Computed values

compound	space group	case	theory	T_C^MFA (HSE06 total-energy mapping) [K]	Curie-Weiss temperature from HSE06 energy mapping [K]	magnon band width W_mag (HSE06 fit to spin configurations) [meV]	spin-wave stiffness D from HSE06 energy mapping [meV Å²]
SrCu3Mn4O12	Im-3	transition: Curie	HSE06 fit to orders	219	-171	152	132
AlVO3	R3c	transition: Curie	HSE06 fit to orders	65	65	38	29